rhombohedral ordered GaP$_{0.6}$As$_{0.2}$Sb$_{0.2}$ (space group R3m) by TM (remark: doubtful: it includes the strain energy of another functional's geometry) -> formation energy -0.25 eV/atom
tetragonal Nb$_4$CN (space group I$\bar{4}$m2) by PBEsol -> formation energy -0.70 eV/atom
tetragonal Cs$_2$SI$_4$Br$_2$ (space group I4/mmm) by PBEsol -> formation energy -0.92 eV/atom
trigonal BaInGeH (space group P3m1) by vdW-DF3-opt2 -> formation energy -0.50 eV/atom
tetragonal Li$_2$TlAsTe$_4$ (space group I$\bar{4}$2m) by r2SCAN+rVV10 (remark: doubtful: it includes the strain energy of another functional's geometry) -> formation energy -0.44 eV/atom
trigonal B$_3$P$_2$Sb (space group P3m1) by PBEsol -> formation energy -0.03 eV/atom
tetragonal Ti$_4$IrPd (space group P4/mmm) by mBEEF -> formation energy -0.64 eV/atom
BaAuSn (space group P-6m2) by HSE06 (remark: doubtful: it includes the strain energy of another functional's geometry) -> formation energy -0.72 eV/atom
AgCuHgSnS4 (space group I-4) by vdW-DF2 -> formation energy -0.34 eV/atom
CsK3Au2Bi2 (space group Pm) by MACE-MPA-0 (machine-learned potential) (remark: doubtful: it relaxed to a cell whose proportions differ from the given one's by over 8%) -> formation energy -0.44 eV/atom
tetragonal BeMgSn$_2$As$_4$ (space group I$\bar{4}$) by PBEsol -> formation energy -0.20 eV/atom
BaZnAsI (space group R-3m) by r2SCAN+D3(BJ) -> formation energy -1.27 eV/atom